First-principles data

Calculations on orthorhombic ScHf$_3$Si$_4$(001) surface in Pmm2 with RPBE (remark: on the Sc side of (001), next to Sc and Si, at a higher saddle than the lowest, with the bond at 1.32 Å) yield a N$_2$ dissociation TS energy (RPBE) of 0.486 eV. Calculations on rhombohedral Ti$_3$Co$_4$Zn(11$\bar{2}$0) surface in R$\bar{3}$m with RPBE (remark: on (11−20), next to Ti, at a higher saddle than the lowest, with the bond at 1.15 Å) yield a N$_2$ dissociation TS energy (RPBE) of -0.021 eV.